Simulation summary

[PET-OMAD-S (machine-learned potential)] Pt₃Sn₂ (Cmcm), neutral hydrogen in an interstitial position (Hᵢ), 30-atom supercell, Pt-rich conditions: energy of formation = 0.34 eV
[HSEsol] NbCo₃, thin film exposing the (0001) face, approximately 14 Å thick, with Cu on the outermost Co sites: net spin moment = 0.27 μB per atom
[PBEsol] Rb2MgCl2I2 (I4/mmm): calculated maximum gap around the Fermi energy = 3.531 eV, calculated HOMO-LUMO gap = 3.531 eV
[r2SCAN] YTaN₂ (R3̄m): ΔE_f = -1.56 eV/atom
[r2SCAN] Rh₃Ni₃Cu₂Al₈ (P4/mmm): DOS within ~0.4 eV of E_F = 0.368 states/eV per atom
[EAM (force field)] Co2NiCu3 (P3m1): lowest optical phonon frequency at Γ (imaginary shown as negative) = 56.00 cm⁻¹
[PET-OMAD-S (machine-learned potential)] Zr8CN2 (C2/m): lowest optical phonon frequency at Γ (imaginary shown as negative) = 44.73 cm⁻¹
[LDA] IrSn (P3̄m1), tantalum incorporated on the tin sublattice (Ta_{Sn}), substituted fraction x = 1/18 (remark: doubtful: it includes the strain energy of another functional's geometry): energy of substitution = 0.03 eV